Simulation summary

Task: estimate the PBE+D3(BJ) result for the (0001) lutetium surface in P63/mmc, no. 194 (21.9 Å film) (remark: doubtful: it includes the strain energy of another functional's geometry).
Answer: specific surface energy 1.42 J/m2

Q: What does PBE give for thortveitite-type indium germanate in C2/m, no. 12?
A: The heat of formation is -1.59 eV/atom.

Q: What does GFN1-xTB (tight binding) give for In5Ga2N7 in R3m, no. 160?
A: The single-crystal elastic constant C44 is 32.15 GPa.

Task: estimate the PBEsol result for the (11-20) surface of GeSiC in P3m1 (8.2 Å film).
Answer: WF 4.58 eV

Task: estimate the HSE06@PBE result for the (11-20) PbSnSeTe surface in R3m, no. 160 (8.7 Å film).
Answer: IP 4.80 eV

Q: What does SCAN give for sulfur on the nitrogen site (SN) (next to 3 Al and 1 Ga) in ordered Ga0.5Al1.5NAs in R3m, no. 160 (1 in 8) (remark: doubtful: it includes the strain energy of another functional's geometry)?
A: The ΔE_sub is -0.58 eV.

Task: estimate the HSE06@PBE result for a free-standing 2D crystal of 2H-tin(IV) sulfide in P-3m1, no. 164 (1 layer).
Answer: calculated E_gap 2.38 eV
As measured, SnS2 (P-3m1) has a band gap of 2.27 eV (monolayer).

Task: estimate the r²SCAN result for tantalum on the titanium site (TaTi) in titanium monosilicide in Cmmm, no. 65 (1 in 16).
Answer: ΔE_sub 0.62 eV

Task: estimate the PBE result for chalcopyrite zinc germanium arsenide.
Answer: calculated HOMO-LUMO gap 0.036 eV

Q: What does r²SCAN give for the (001) NiCu6 surface in C2/m, no. 12 (7.6 Å film)?
A: The WF is 4.52 eV.

Q: What does PBE give for a neutral boron monovacancy (VB) in lithium borocarbide in P63/mmc, no. 194 (54-atom cell, from the pure elements)?
A: The E_f is 4.92 eV.

Q: What does PBE give for the (110) surface of Co in Fm-3m (15.0 Å film)?
A: The net spin moment is 1.70 μ_B/atom.